| Crystal | Space group | Functional | Remark | Result |
|---|---|---|---|---|
| Pr2NiZrO6 | P21/c | r2SCAN+U | - | effective mass of holes at an angle of 26° to [101] 8.0 mₑ; effective mass of holes in the b direction 9.3 mₑ; effective mass of holes at an angle of 9° to [10−1] 23 mₑ |
| Ta3Nb2V | C2/m | r²SCAN | - | density of states at the Fermi level 1.13 per eV per atom |
| YPd14Bi | P4/mmm | r²SCAN | - | NN Pd–Pd separation 2.78 Å; shortest Pd–Bi distance 2.84 Å; shortest Y–Pd distance 2.84 Å |
| HfTaTc2 | Fm-3m | r²SCAN | - | theoretical SOC-corrected band gap 0.00 eV |
| CeCdAsN | P4/nmm | r²SCAN | - | distance to the convex hull 0.0 meV/atom; E_coh 4.23 eV/atom; volumetric mass density 7.24 g cm⁻³ |
| LaMgPt | P21/m | r²SCAN | - | ΔEf -1.0 eV/atom |
| CeYPdSe3 | Cmcm | r²SCAN | - | E_coh 5.13 eV/atom; volumetric mass density 6.77 g cm⁻³ |
| Nb4FeCo | I422 | r²SCAN | With all its spins parallel, the crystal lies 21 meV per spin above this order in r2SCAN, which is far less than in the model. So its spins don't follow the model, and none of these values can be relied on | ⟨μ_spin(Fe)⟩ including induced moments 1.35 μ_B; ⟨μ_spin(Co)⟩ including induced moments 0.54 μ_B |
| K2Zn2MnTe4 | C2/m | r2SCAN+rVV10 shifted to the HSE06 gap | - | refractive index in the long-wavelength limit 2.52; electronic contribution to the dielectric constant 6.37; refractive index n (λ = 589 nm) 2.75; long-wavelength birefringence 0.132; Δn(589 nm) 0.196; optical absorption edge at 1 μm⁻¹ (direct transitions only) 2.68 eV |
| CdNpI6 | P-31m | r2SCAN+rVV10 shifted to the HSE06 gap | - | ordinary-ray index of refraction at a wavelength of 589 nm 2.50; nc(589 nm) 2.53 |
| BaAl2S4 | I422 | r2SCAN + SOC | - | spin splitting of the valence band 13 meV; coefficient α of the SOC-induced valence-band spin splitting 0.18 eV Å; SOC-induced conduction-band spin splitting 0.00 meV |
| KCo(SO4)2 | C2/m | HSE06 | - | theoretical electronic band gap 2.5 eV |